Crystal; Case; Functional; Remark; Result
amorphous In-Zn oxide (In:Zn = 5:1); "O atom (bonded to 3 In; to 3 In and 1 Zn without the defect; 1.63 Å from the defect) at interstitial H (charge -1; as a hydroxyl; nearest metals Zn at 2.5 Å, In at 2.6 Å, In at 2.8 Å, In at 2.9 Å and In at 2.9 Å)"; LAK on r2SCAN geometries; "such values missed their lab check; a learned potential made the glass; it may ionize in a larger cell; metals trap two of the electrons, and in HSE06 such forms are almost never as stable as charge +1; includes a lasting rearrangement of the glass"; ¹⁷O C_Q 4.17 MHz
clean amorphous HfO₂ with adsorbed SiH₄; coverage 0.84 per nm², reacted: split into SiH3 (on O) and H (on Hf), 1 Si-H bond opened; r2SCAN+rVV10; "not checked against measurements; one small patch, and a learned potential made the glass; other products may be lower"; adsorption energy with surface reaction, referenced to the gas-phase molecule (exothermic negative) -1.50 eV
gaseous GeBr4⁺; doublet, cation of: germanium tetrabromide; ωB97X-D3(BJ); -; "smallest germanium–bromine internuclear separation (central atom to ligand) 2.209 Å; max. central atom-ligand distance d(Ge-Br) 2.333 Å; narrowest Br–Ge–Br angle 77 deg; ∠(Br–Ge–Br)_max 119 deg"
the gas-phase reaction InCl2(OEt) → InHCl2 + MeCHO; -; PBE0-D3(BJ); not checked against measurements; "molar enthalpy of reaction, Δ_rH_m, at 298 K 76.1 kJ/mol; reaction entropy at 298 K and 1 bar 163 J/(mol K)"